{"compound": "SrGa2Al6", "space_group": "P4/mmm, #123", "method": "DFT (r2SCAN)", "magnitude of CQ(Ga) [MHz]": 2.48, "highest zero-field quadrupole resonance frequency of the Ga nuclei [MHz]": 1.24}
{"compound": "MgRu2O6", "space_group": "P42/mnm", "method": "DFT (r2SCAN)", "magnitude of CQ(Ru) [MHz]": 31.6, "highest zero-field quadrupole resonance frequency of the Ru nuclei [MHz]": 9.00}
{"compound": "CeCu2Ge2", "space_group": "I4/mmm", "method": "DFT (r2SCAN)", "magnitude of CQ(Ge) [MHz]": 36.3, "highest zero-field quadrupole resonance frequency of the Ge nuclei [MHz]": 6.04}
{"compound": "V3Mo3Al2", "space_group": "R32, #155", "method": "DFT (r2SCAN)", "magnitude of CQ(Mo) [MHz]": 8.48, "highest zero-field quadrupole resonance frequency of the Mo nuclei [MHz]": 2.54, "Al-site Vzz [×10²¹ V/m²]": 0.19, "EFG asymmetry parameter η at the Al site": 0.00, "magnitude of CQ(Al) [MHz]": 0.682, "highest zero-field quadrupole resonance frequency of the Al nuclei [MHz]": 0.205}
{"compound": "ScMgAg2", "space_group": "P4/mmm, #123", "method": "DFT (r2SCAN)", "magnitude of CQ(Mg) [MHz]": 2.44, "highest zero-field quadrupole resonance frequency of the Mg nuclei [MHz]": 0.733, "Ag-site Vzz [×10²¹ V/m²]": -0.45, "EFG asymmetry parameter η at the Ag site": 0.00}
{"compound": "Rb4CaBr6", "space_group": "R-3c, #167", "method": "r2SCAN+rVV10", "magnitude of CQ(Br) [MHz]": 30.9, "highest zero-field quadrupole resonance frequency of the Br nuclei [MHz]": 16.4}
{"compound": "Y3ZnIn2", "space_group": "P4/mmm, #123", "method": "DFT (r2SCAN)", "magnitude of CQ(In) [MHz]": 109, "highest zero-field quadrupole resonance frequency of the In nuclei [MHz]": 18.2}
{"compound": "SbBO3", "space_group": "Cc, #9", "method": "r2SCAN+rVV10", "magnitude of CQ(B) [MHz]": 2.58, "highest zero-field quadrupole resonance frequency of the B nuclei [MHz]": 1.29}
{"compound": "SrPd5As2", "space_group": "Immm, #71", "method": "DFT (r2SCAN)", "magnitude of CQ(As) [MHz]": 76.6, "highest zero-field quadrupole resonance frequency of the As nuclei [MHz]": 43.6}
{"compound": "TiCoCu", "space_group": "Cmcm", "method": "DFT (r2SCAN)", "magnitude of CQ(Co) [MHz]": 39.4, "highest zero-field quadrupole resonance frequency of the Co nuclei [MHz]": 7.78, "Cu-site Vzz [×10²¹ V/m²]": 4.09, "EFG asymmetry parameter η at the Cu site": 0.05, "magnitude of CQ(Cu) [MHz]": 21.8, "highest zero-field quadrupole resonance frequency of the Cu nuclei [MHz]": 10.9}
{"compound": "Rb2TiW3O12", "space_group": "C2, #5", "method": "DFT (r2SCAN)", "magnitude of CQ(Ti) [MHz]": 6.13, "highest zero-field quadrupole resonance frequency of the Ti nuclei [MHz]": 1.28}
{"compound": "Cu2NiO4", "space_group": "I4_1/a, #88", "method": "r2SCAN+U", "magnitude of CQ(Ni) [MHz]": 40.0, "highest zero-field quadrupole resonance frequency of the Ni nuclei [MHz]": 20.0, "O-site Vzz [×10²¹ V/m²]": -10.8, "EFG asymmetry parameter η at the O site": 0.53, "magnitude of CQ(O) [MHz]": 6.67, "highest zero-field quadrupole resonance frequency of the O nuclei [MHz]": 1.91}